MoSSe (P6$_{3}$mc), under biaxial strain of +0.75% in the (0001) plane
functional: PBE+D3(BJ)
(0001) out-of-plane strain: -0.275 %

TaTiN$_{2}$ (P4/mmm), under biaxial strain of +2% in the (001) plane
functional: DFT (PBEsol)
remark: doubtful
energy difference ΔE with respect to the unstrained lattice: 17.82 meV/atom

Zr$_{3}$HfC$_{3}$N (R3m), under biaxial strain of +2.4% in the (0001) plane
functional: rev-vdW-DF2
DOS within ~0.2 eV of E$_{F}$: 0.154 states/eV per atom

TiNaO$_{2}$ (R-3m), lattice fixed to that of NaScO$_{2}$
functional: MACE-MPA-0 (machine-learned potential)
remark: without LO-TO splitting
ω$_{max}$(Γ): 446 cm⁻¹

ordered Ga$_{0.5}$Al$_{1.5}$O$_{3}$ (R-3), R-3 site ordering, fraction of unlike pairs = 12%
functional: DFT (PBE)
energy relative to the ordered R3 structure: 1.399 meV/atom

ordered GaP$_{0.5}$Sb$_{0.5}$ (P-4m2)
functional: PBEsol+D3(BJ)
formation energy: -0.15 eV/atom

HgI$_{2}$, freestanding sheet
functional: DFT (PBEsol)
IP: 6.15 eV

SnPtY$_{2}$O$_{6}$ (R-3)
functional: SevenNet-0 (machine-learned potential)
softest optical mode frequency at q = 0 (negative if unstable): -57.69 cm⁻¹

SnTiBa$_{2}$O$_{6}$ (P4/mmm)
functional: PBE+U
remark: doubtful
harmonic mean of the directional hole effective masses: 1.087 m₀

TiSiO$_{4}$ (Cmmm)
functional: DFT (PBEsol)
harmonic mean of the directional hole effective masses: 1.783 m₀
arithmetic mean of the Voigt and Reuss shear moduli: 149.6 GPa
Young's modulus (Voigt–Reuss–Hill average): 375.8 GPa
VRH Poisson's ratio: 0.256
v$_{L}$ (polycrystal): 10.36 km/s

ReNbB (Fmmm)
functional: DFT (PBE)
DOS within ~0.2 eV of E$_{F}$: 0.675 states/eV per atom

Pa$_{3}$Sb$_{4}$ (I-43d), +1% strain applied along the [110] axis
functional: DFT (PBEsol)
volume: 26.4 Å3/atom

ZrTi$_{2}$HfO$_{8}$ (Pmm2), shear strain of +3.6% between the [010] and [001] directions
functional: DFT (PBEsol)
electron effective mass: 0.72 m₀

α-Ga$_{4}$GeO$_{8}$ (C2/m)
functional: DFT-LDA
formation energy: -2.09 eV/atom

Ge$_{2}$Au$_{2}$Te$_{5}$ (P-3m1)
functional: rVV10
formation energy: -0.04 eV/atom

Ru$_{4}$LaGdSi$_{4}$ (Cmmm), under biaxial strain of +1% in the (010) plane
functional: DFT (r2SCAN)
magnetic moment per atom: 0.72 μB per atom